Simulation summary

formula & symmetry & case & theory & remark & result \\
\hline
RbAuIBr2 & P-1 & neutral Rb interstitial, 30-atom cell, from the pure elements & r2SCAN & - & ΔE$_f$ -2.28 eV \\
Ge$_4$I$_5$Br$_3$ & - & two-dimensional structure & PBEsol & - & computed VBM–CBM gap 1.93 eV \\
TiRuO$_4$ & P$\bar{4}$2$_1$m & neutral missing Ru atom, 24-atom cell & LDA & doubtful: the average over energy may be far from the value at the Fermi level itself, and can even change the other way & density of states within about 0.4 eV of the Fermi energy 0.504 states/eV per atom \\
ScInAl$_2$O$_6$ & R3 & - & PBEsol & doubtful & harmonic mean of the directional hole effective masses 4.891 m0 \\